| Formula | Case | Functional | Remark | d(H–C) of the reacting pair at the TS [Å] | d(Ru–O) of the reacting pair at the TS [Å] | d(O–H) of the reacting pair at the TS [Å] | d(Ru–C) of the reacting pair at the TS [Å] |
|---|---|---|---|---|---|---|---|
| amorphous SiO₂ surface bearing 4.1 OH groups per nm² | reaction O-H* + Ru(chd)(CO)3 → O-Ru(CO)3(chd·H)* (Ru(chd)(CO)3 = tricarbonyl(1,3-cyclohexadiene)ruthenium) at a full inhibitor layer of butylphosphonic acid (bound by BuPO3H2 + OH* → PC4H10O3* + H2O; 3.4 per nm²), less one molecule per cell,, 1.45 nm² periodic slab model | r2SCAN+rVV10 | one patch of a glass that a learned potential made; the slab has a lower form | 1.23 | 2.80 | 1.46 | 2.29 |